{"compound": "m-zirconium dioxide", "system": "Hf(Zr)–Oᵢ center, charge +1, spin 1/2, about C1 symmetry, nucleus: Zr with 8 O at 2.07 to 2.58 Å, 2.58 Å from the atom with the most spin", "method": "r2SCAN on HSE06 geometries", "remark": "this charge is never the stable one; the isotropic part lacks core polarization; in a test radical the isotropic part was over 25% off the all-electron value", "axial ⁹¹Zr hyperfine coupling b (A∥ = a + 2b) [MHz]": 0.12}
{"compound": "ordered Hf₀.₅Zr₀.₅O₂", "space_group": "#7", "system": "N(O)–Si(Hf) center, polar orthorhombic phase, Hf and Zr in alternate (001) planes, charge 0, spin 1/2, on the O site with 2 Hf and 1 Zr at a mean 2.11 Å, about C1 symmetry, nucleus: Zr with 6 O at 2.11 to 2.31 Å and 1 N at 2.32 Å, 2.32 Å from the atom with the most spin", "method": "DD-PBE0 on HSE06 geometries", "remark": "this charge is never the stable one; the isotropic part lacks core polarization", "axial ⁹¹Zr hyperfine coupling b (A∥ = a + 2b) [MHz]": 0.46}
{"compound": "zircon (ZrSiO₄)", "system": "point defect Vac(Si), charge 0, spin 1, about C1 symmetry, nucleus: Zr with 8 O at 2.03 to 2.46 Å, 3.39 Å from the atom with the most spin", "method": "r2SCAN on HSE06 geometries", "remark": "a lower, rearranged state exists; the state is in doubt; the isotropic part lacks core polarization; in a test radical the isotropic part was over 25% off the all-electron value", "axial ⁹¹Zr hyperfine coupling b (A∥ = a + 2b) [MHz]": -1.49}